First-principles data

Calculations on a free-standing (011) film of 8 cation layers cut from polar orthorhombic (Pca21) Hf0.5Zr0.5O2 (polar axis c, Hf and Zr in alternate planes, at -3% biaxial strain, bare, faces named by its polarization as cut) with PBEsol on r2SCAN+rVV10 geometries (remark: not checked against measurements; the film left that phase as it relaxed, and what it became depends on the search) yield a surface excess energy per unit area, averaged over both sides and referenced to the equally strained crystal of 1.157 J/m^2, a ΔE vs. unstrained bulk m-phase (P21/c) of 439.5 meV per cation and a vacuum level offset ΔE<sub>vac</sub> (positive polar face minus negative polar face) of 0.00 eV.
Calculations on a freestanding (001)-oriented HfO<sub>2</sub> thin film 6 cation layers thick, cut from the ferroelectric orthorhombic Pca2_1 phase (polar axis c, with 1 × (O²⁻ added on the positive face and O²⁻ taken off on the negative face) per 26 Å² cell, faces named by its polarization as cut) with one-shot HSE06 on r2SCAN+rVV10 orbitals and geometries (remark: not checked against measurements; the film left that phase as it relaxed, and what it became depends on the search) yield a slab energy in excess of the bulk crystal divided by the total area of both surfaces of 1.383 J/m^2 and an E<sub>rel</sub> (reference: bulk monoclinic P21/c) of 448.7 meV per cation.
Calculations on a freestanding (101)-oriented ZrO<sub>2</sub> thin film 8 cation layers thick, cut from the ferroelectric orthorhombic Pca2_1 phase (bare slab, polar direction along c) with HSE06 on r2SCAN+rVV10 geometries (remark: not checked against measurements; includes the effect of the field from its faces' net charge; it may have no barrier to the lower form; only metastable) yield a slab energy in excess of the bulk crystal divided by the total area of both surfaces of 1.778 J/m^2 and an E<sub>rel</sub> (reference: bulk monoclinic P21/c) of 577.1 meV per cation.
With HSE06 on r2SCAN+rVV10 geometries, we obtain for a free-standing β-Ga<sub>2</sub>O<sub>3</sub> (001) slab (C2/m phase) with 2 cation layers (indexed with a = 12.2 Å, b = 3.0 Å, c = 5.8 Å, no adsorbates) (remark: not checked against measurements; the film left that phase as it relaxed, and what it became depends on the search) a slab energy in excess of the bulk crystal divided by the total area of both surfaces of 0.749 J/m^2, an energy relative to the bulk β (C2/m) phase of 435.5 meV per cation and an absolute electrostatic potential energy difference between the vacuum regions on either side of the slab of 0.00 eV.
Calculations on a freestanding (0001)-oriented film of wurtzite AlN (P63mc, 6 cation layers thick) ((2×2) surface cell of 33 Å², F⁻ added to the positive face and H⁺ to the negative face, 4 of each) with PBEsol on r2SCAN+rVV10 geometries (remark: not checked against measurements; unsure, as the film's gap is nearly or fully closed in r2SCAN+rVV10; includes the effect of the field from its faces' net charge) yield a surface excess energy per unit area relative to the parent crystal and gaseous HF at 0 K, averaged over both sides of 0.079 J/m^2, a ΔE vs. bulk WZ (P63mc) + free HF at 0 K of 13.7 meV per cation and a HF adsorption energy per pair of charges placed on the faces, relative to the clean slab (negative if exothermic) of -3.674 eV.